Simulation summary

non-crystalline HfO2 with 6.7 surface OH groups per square nanometer, tetrakis(dimethylamido)hafnium adsorbed on a full inhibitor layer of CF3C2H4SH (bound by CF3C2H4SH + OH* → C3H4SF3* + H2O; 3.3 per nm²), less one molecule per cell,, 1.19 nm² cell
functional: optB88-vdW//r²SCAN+rVV10
remark: not checked against measurements; one patch of a glass that a learned potential made
molecular adsorption energy (negative if bound): -1.04 eV

bare TiN(100), reaction Ru(chd)(CO)3 → C9H7O3Ru* + H* (by C-H scission, on the surface's metal atoms; Ru(chd)(CO)3 = tricarbonyl(1,3-cyclohexadiene)ruthenium) at a full inhibitor layer of ethanol (bound by EtOH → C2H5O* + ½ H2; 6.7 per nm²), 1.78 nm² cell
functional: rev-vdW-DF2//r²SCAN+rVV10
remark: not checked against measurements; from a constrained structure, not a true saddle; its electronic state is in doubt
activation barrier (from the adsorbed state): 3.71 eV